| Formula | Space group | Case | Method | Remark | Net spin moment of the cell [μB] | Largest spin moment on one atom [μB] |
|---|---|---|---|---|---|---|
| CuAu-ordered copper aluminium diselenide | P-4m2 | Zn atom occupying a Cu lattice site, substitution level 1/8 | DD-r²SCANH | doubtful | 0.250 | 0.017 |
| Sn$_{4}$As$_{3}$S | Cmmm | Fe atom occupying a Sn lattice site (next to 5 As and 1 S), substitution level 1/16 | HSE | - | 3.213 | 3.395 |
| scheelite-type yttrium orthovanadate | - | Au atom occupying a vanadium lattice site, substitution level 1/4 | LDA+U | - | 2 | 0.433 |
| Ta$_{2}$CrB$_{6}$ | P6/mmm | neutral Cr vacancy, 36-atom host supercell | DFT-LDA | doubtful | 0.190 | 0.067 |